DFT results

a shorted capacitor of wurtzite Al0.75Y0.25N (0001) between Zr(0001) electrodes, 8 cation planes thick, ordered alloy with zigzag chains of the rarer cation, hcp Zr strained to fit the film, single domain, at the interface that the polarization points away from by r2SCAN+rVV10 (remark: not checked against measurements; an interface reacted) => N_contacts/A for N(film)–Zr(electrode) 48.3 per nm², minimum d(N–Zr) across the interface (film N, electrode Zr) 2.21 Å, average N(film)–Zr(electrode) contact distance 2.32 Å, N_contacts/A for Al(film)–Zr(electrode) 24.2 per nm², minimum d(Al–Zr) across the interface (film Al, electrode Zr) 2.83 Å, average Al(film)–Zr(electrode) contact distance 2.91 Å